Nb2SbO7F [Cmmm], +1.5% biaxial strain in the (001) plane by HSE06 -> computed band gap 2.94 eV
C6H6AlIO2 [P-1], at 0.5 GPa by r2SCANh -> computed band gap 3.89 eV